First-principles data

formula	space group	functional	remark	result
Pd2IrSe6	C2/m	r²SCAN+rVV10	-	ε″ (interband, 3 eV) 11; ε″ (interband, 5 eV) 4.6
Co3PtTe8	C2/m, No. 12	r²SCAN+rVV10	-	average interband ε₂ between 800 and 2500 nm 23
BaSrMgTaO6	F-43m, No. 216	r2SCAN	-	ε″ (interband, 0.5 eV) 7.3; ε″ (interband, 0.75 eV) 3.4; ε″ (interband, 1 eV) 0.92; ε″ (interband, 1.25 eV) 0.59; ε″ (interband, 1.5 eV) 0.37; ε″ (interband, 2 eV) 0.13
K4NiO4	P42/nmc, No. 137	r²SCAN+U	-	heat of formation -1.3 eV per atom
HfTaV4	F-43m	r2SCAN	-	total magnetic moment per atom 0.3 μB/atom
K3Na2AuP2	P63/mmc	r²SCAN+rVV10	-	average net Bader charge per K atom 0.73 e; average net Bader charge per Na atom 0.79 e; average net Bader charge per Au atom -0.73 e; average net Bader charge per P atom -1.52 e
SrMn6O12	C2/m, No. 12	r²SCAN+U shifted to the HSE06 gap	-	refractive index in the long-wavelength limit 2.59; ε∞ 6.70; optical constant n at 589 nm 3.11; Δn(λ → ∞) 0.236; birefringence at 589 nm 0.772; threshold energy for direct absorption of 1 per micrometer 1.72 eV
Ca6Rh2N	P21/c, No. 14	r2SCAN	-	plasma frequency ωp 2.17 eV; root-mean-square Fermi velocity 3.38 ×10⁵ m/s; interconnect figure of merit ρλ 37.7 ×10⁻¹⁶ Ω m²; lowest plasma frequency ωp 1.62 eV; largest principal value of ωp 2.58 eV; ρ × λ (best axis) 27.7 ×10⁻¹⁶ Ω m²
LaCoZn2	Cmcm, No. 63	r2SCAN	-	first-neighbor distance r(La–Co) 2.50 Å; first-neighbor distance r(Co–Zn) 2.54 Å
Mg6ZnMnO8	P4/mmm	r²SCAN+U shifted to the HSE06 gap	-	refractive index in the long-wavelength limit 1.80; ε∞ 3.24; optical constant n at 589 nm 1.83; Δn(λ → ∞) 0.001; birefringence at 589 nm 0.002; Abbe no. 44
C14H24Cl12MnN8Nb6	Fm-3m, No. 225	r²SCAN+rVV10	-	E above hull 258 meV atom⁻¹; atomisation energy per atom 4.53 eV per atom; crystal density 2.46 g/cc
Zr5PtZn4	P4/mmm, No. 123	r2SCAN	-	density of states at the Fermi level with spin-orbit coupling 0.59 per eV per atom; E_coh (SOC) 4.34 eV per atom
TiMn6Ge6	P6/mmm, No. 191	r2SCAN	-	on-site magnetic moment m_Ti -0.52 μ_B; on-site magnetic moment m_Mn 2.43 μ_B
SnGeSi2	I-42d, No. 122	r2SCAN	-	atomic volume 24 A^3/atom
SrPd4As2	Cmmm	r2SCAN	-	reflection dip wavelength λ_dip 510 nm; R at the reflectance dip 42 %
YNi4ZnAl2	R-3m, No. 166	r2SCAN	-	average Bader volume of Y 15.5 Å3; average Bader volume of Ni 17.9 Å3; average Bader volume of Zn 11.0 Å3; average Bader volume of Al 7.7 Å3
Ti5Co4Ag	P4/mmm	r2SCAN	-	reflection dip wavelength λ_dip 600 nm; R at the reflectance dip 46 %
CaSb4O4(SO4)2(OH)2·2H2O	C2/c, No. 15	r²SCAN+rVV10	-	first-neighbor distance r(H–O) 0.98 Å; first-neighbor distance r(S–O) 1.47 Å; first-neighbor distance r(Sb–O) 1.97 Å; first-neighbor distance r(Ca–O) 2.39 Å
BaMgAgAs2	I-4m2, No. 119	r2SCAN	-	As quadrupolar coupling constant CQ (absolute value) 92.6 MHz; highest As NQR frequency 51.5 MHz
CaFe5Si3	Cmcm, No. 63	r2SCAN	-	heat of formation -0.2 eV per atom
Ra3CoO5	I4/mcm, No. 140	r²SCAN+U	-	first-neighbor distance r(Co–O) 1.80 Å; first-neighbor distance r(Ra–O) 2.74 Å
LiGa(SeO4)2	C2/m, No. 12	r2SCAN	-	heat of formation -1.2 eV per atom
Fe(NH3)3F3	P21/c	r²SCAN+U+rVV10	-	first-neighbor distance r(N–H) 1.02 Å; first-neighbor distance r(H–F) 1.80 Å; first-neighbor distance r(Fe–F) 1.93 Å
Co(SO4)2	P1, No. 1	HSE06	-	calculated electronic band gap 1.1 eV
ScHf3C4	P2/c, No. 13	r2SCAN	-	optical dielectric constant (real part, 633 nm) -2.7; imaginary relative permittivity (2nk) at 633 nm 12
MgVPd6	P4/mmm, No. 123	r2SCAN	-	volume dependence of the magnetic moment, ∂ln m/∂ln V 3.33; incompressibility K 160 GPa
CaYAuZn	P4mm, No. 99	r2SCAN	-	average net Bader charge per Ca atom 1.34 e; average net Bader charge per Y atom 1.61 e; average net Bader charge per Au atom -1.70 e; average net Bader charge per Zn atom -1.26 e
CuCo4GaS8	F-43m	r2SCAN	-	average Bader volume of Cu 13.9 Å3; average Bader volume of Co 9.1 Å3; average Bader volume of Ga 12.8 Å3; average Bader volume of S 19.2 Å3
Li4PdHfO6	C2, No. 5	r²SCAN shifted to the HSE06 gap	-	refractive index along c* at a wavelength of 589 nm 2.18; refractive index na at 589 nm 2.30; real part of the refractive index for E ∥ b at 589 nm 2.31
Nb2IrB2	Immm	r2SCAN	-	modulus of rigidity (G) 165 GPa; elastic modulus (E) 416 GPa; ν 0.26; crystal density 11 g/cc; incompressibility K 294 GPa; A^U 0.27
Ba2CaAg2	P4/mbm, No. 127	r2SCAN	metallic, and in good metals electrons carry most of the heat	K/G 2.13; longitudinal sound velocity 2.77 km s⁻¹; S-wave velocity VS 1.49 km s⁻¹; vm 1.66 km s⁻¹; θ_Debye 149 K; κL,min 0.29 W/mK
BaMgGa4	P6/mmm, No. 191	r2SCAN	-	perceptual lightness L* 83; color coordinate a* 0.00; b* -1; colour coordinate C* (CIELAB) 1